Simulation summary

Q: What does r²SCAN+rVV10 give for ScGe2BiTe5 (P3m1) (-1% biaxial strain in the (0001) plane) (remark: doubtful)?
A: The m_e* is 0.60 m_0.

Task: estimate the PBEsol result for ZnLi2GeS4 (Ama2).
Answer: m_e* 0.29 m_0

Q: What does r²SCAN+rVV10 give for Ge2Sn3ZnO6 (P4mm)?
A: The m_e* is 0.39 m_0.

Q: What does HSE06+D3(BJ) give for Sc2SSeTe (Pm)?
A: The m_e* is 0.42 m_0.

Task: estimate the GLLB-SC result for ordered Zr0.5Ti0.5S2 (I-4).
Answer: m_e* 1.18 m_0

Q: What does PBEsol give for layered lithium chromium oxide (R-3m) (-0.8% uniaxial strain along [0001]) (remark: not the ground state)?
A: The m_e* is 1.15 m_0.

Q: What does AM05 give for TlY2CsTe4 (P-6m2) (+2.4% biaxial strain in the (0001) plane)?
A: The m_e* is 0.56 m_0.

Q: What does r²SCAN+rVV10 give for Ni2PbBr6 (P-31m) (remark: doubtful)?
A: The m_e* is 1.91 m_0.

Task: estimate the r²SCAN result for CaRb2F2I2 (I4/mmm).
Answer: m_e* 0.36 m_0

Task: estimate the rVV10 result for hcp argon (P63/mmc).
Answer: m_e* 0.54 m_0
Experiment gives Ar (solid, Fm-3m) an electron mass of 0.45 m_e (from Wannier series of CH3I impurity, impurity exciton spectra).

Task: estimate the LDA result for ordered Mg0.5Cd0.25Zn0.25S (P3m1).
Answer: m_e* 0.19 m_0

Task: estimate the HSE06 result for PbMgP2 (I-42d) (+1.6% uniaxial strain along [001]).
Answer: m_e* 0.11 m_0

Q: What does r²SCAN give for CoCs5SO2 (P4/mmm) (remark: doubtful)?
A: The m_e* is 0.69 m_0.

Task: estimate the HSE06+D3 result for C4H8N2O2Se (P-1) (-1.5% uniaxial strain along [010]) (remark: doubtful: the differences between the cells may be largely numerical noise or rounding).
Answer: m_e* 3.16 m_0

Q: What does PBEsol give for potassium niobium oxide (Pm-3m) (at 12 GPa)?
A: The m_e* is 0.37 m_0.

Q: What does HISS give for platinum pernitride (Pa-3) (+1.6% biaxial strain in the (001) plane, other dimensions held)?
A: The m_e* is 0.61 m_0.